DFT results

transition-state theory on ωB97M-V//r2SCAN+rVV10 (no better than guessing on published processes) gives the initial uptake of SiH2Cl2 with no inhibitor on Si0.5Ge0.5(100)-(2×1), with one Cl on each dimer atom versus amorphous Al2O3 with 7.2 OH per nm² (at 10 Pa precursor) (remark: r2SCAN+rVV10 missed its lab check on sticking probabilities; first steps on ideal surfaces, not a film's selectivity; one patch of a glass that a learned potential made; the limits are for a further step that takes 1 s or no time; the slab has a lower form; this approach missed its lab check on selectivity; uptake on Al2O3 may be too high; uptake on Cl-terminated SiGe may be too low) a lower bound on the uptake rate ratio of chlorine-terminated SiGe to Al2O3 at 400 °C (in orders of magnitude) of -26.0, a lower bound on the uptake rate ratio of chlorine-terminated SiGe to Al2O3 at 500 °C (in orders of magnitude) of -24.8, a lower bound on the uptake rate ratio of chlorine-terminated SiGe to Al2O3 at 600 °C (in orders of magnitude) of -23.7, an upper limit of log10 uptake-rate selectivity for Cl-terminated SiGe over Al2O3 at 400 °C of -13.1, an upper limit of log10 uptake-rate selectivity for Cl-terminated SiGe over Al2O3 at 500 °C of -11.8 and an upper limit of log10 uptake-rate selectivity for Cl-terminated SiGe over Al2O3 at 600 °C of -10.7.